First-principles data

formula  functional  remark  d$_{TS}$(Zr-C), breaking bond [Å]  forming C-H bond distance at the TS [Å]  abs(ν$_{imag}$) at the TS, rigid slab [cm-1]  Q$_{ads}$^TS (Bader, net) [e]  ΔZPE‡ (forward) [eV]
the reaction Zr(CH3)F3* + H* → ZrF3* + CH4* on Al-terminated D023-ZrAl3(110)  rev-vdW-DF2  the saddle is only one stage's, and another may be higher; DFT didn't follow the whole path  2.39  1.49  1017  -1.53  0.00